compound, symmetry, system, theory, remark, e²qQ/h (⁹¹Zr) [MHz]
monoclinic O2Zr, #14, "magnesium–vacancy defect pair (Mg_{Zr}–V_{O}), charge -1, spin 1/2, on the O site with 3 Zr at a mean 2.09 Å, about C1 symmetry, nucleus: Zr with 6 O at 2.04 to 2.26 Å, with the most spin", PBEsol on HSE06 geometries, not checked against measurements, -49.1